{"compound": "tetragonal HfO₂", "system": "Ni_{Hf} center, with the pure elements as reservoirs", "method": "HSE06 hybrid DFT", "remark": "an unsure finite-size correction; a hybrid suits this metal reservoir poorly; not checked against measurements", "formation energy with Fermi level at valence band top (charge +6) [eV]": 0.61}